{"compound": "an O vacancy near the interface of amorphous HfO2 on amorphous InGa3Zn2O8", "system": "0.1 Å into the amorphous HfO2 from interface 2", "method": "HSE06", "remark": "one site in one model; shallow levels aren't counted; the defect moves or rebonds away from this site; a lower structure may be missing", "Fermi-level-independent charge state in the band gap of amorphous InGa3Zn2O8 [e]": 2}